Calculated properties

| formula | system | method | integrated spin magnetization in the atom's Voronoi volume [electrons] |
|---|---|---|---|
| silicon-I | As interstitial defect (As_i), charge 0, spin 1/2, about Cs symmetry, nucleus: Si with 1 As at 2.27 Å and 3 Si at 2.28 to 2.37 Å, 2.27 Å from the atom with the most spin | PBEsol on HSE06 geometries | 0.062 |